Crystal & Symmetry & Functional & Plasma frequency [eV] & Rms Fermi velocity [×10⁵ m/s] & Resistivity times mean free path [×10⁻¹⁶ Ω m²] & Lowest plasma frequency [eV] & Highest plasma frequency [eV] & Resistivity times mean free path along best axis [×10⁻¹⁶ Ω m²] \\
\hline
AlGaCu$_{6}$ & Pmm2 & r2SCAN meta-GGA & 8.07 & 9.94 & 7.86 & 7.30 & 9.00 & 6.69 \\
B3 Er1 Mo1 & P2$_1$/m & r2SCAN meta-GGA & 3.45 & 5.12 & 22.4 & 3.06 & 4.01 & 17.6 \\
RhPdO$_{4}$ & P2$_{1}$/c & r2SCAN meta-GGA & 1.03 & 1.79 & 89.7 & 0.68 & 1.26 & 62.9 \\
InRhMg$_{2}$Ba & P4/mmm & r2SCAN meta-GGA & 3.16 & 4.52 & 24.9 & 2.98 & 3.49 & 20.2 \\
Pt$_{2}$NiB & Pnma & r2SCAN meta-GGA & 3.71 & 3.35 & 13.3 & 3.55 & 3.82 & 11.9 \\
RuZr$_{2}$ & I4/mmm & r2SCAN meta-GGA & 4.54 & 4.02 & 10.4 & 3.11 & 5.11 & 8.34 \\
InRu$_{2}$Si & P4/mmm & r2SCAN meta-GGA & 5.60 & 5.70 & 11.4 & 4.51 & 6.08 & 9.85 \\
HfY$_{2}$As$_{3}$ & P-3m1 & r2SCAN meta-GGA & 3.89 & 7.41 & 24.5 & 2.89 & 4.31 & 20.0 \\
AgAu5Sn & C2/c & r2SCAN meta-GGA & 5.31 & 9.08 & 16.8 & 4.97 & 5.63 & 15.5 \\
Ti6CoRh5 & Cmmm & r2SCAN meta-GGA & 3.47 & 2.49 & 11.5 & 3.20 & 3.92 & 9.76 \\
Mo$_{4}$W$_{3}$V$_{4}$ & I4/mmm & r2SCAN meta-GGA & 6.16 & 6.13 & 9.06 & 5.31 & 6.54 & 8.01 \\
SnAg$_{6}$Mg$_{2}$ & C2/m & r2SCAN meta-GGA & 6.32 & 10.7 & 13.5 & 6.02 & 6.68 & 12.7 \\